DFT results

- AgAu2Sb (Pmmm, #47): r²SCAN-L (remark: doubtful) Fermi velocity averaged over the Fermi surface 10.61 10⁵ m/s
- InVO4 (I4_1/a, #88), +1.5% shear, axes [100] and [001]: GGA-PBEsol electron effective mass 1.11 m_e
- CuHg2GaSe3S (P1): r²SCAN energy relative to the Cm ordering with 67% unlike pairs -15.32 meV/atom
- Zr4AlIn (Pmmn, #59): r²SCAN density ρ 6.528 g/cm3, mean distance to the closest neighbouring atom 2.896 Å
- Ti3Ru2Ir (I4/mmm, #139), +1.2% biaxial strain parallel to (001): CHGNet 0.3.0 (machine-learned potential) average volume per atom 14.9 Å³ per atom
- Fe5Pt6Co (Cmmm, #65): r²SCAN total magnetic moment per atom 1.71 μB/atom
- YSc2Ge4 (Immm): r²SCAN+SOC computed band gap 0.00 eV
- K3InF6 (I4/m, #87): HSE (remark: doubtful) hole eff. mass (directional harmonic avg.) 5.429 m_e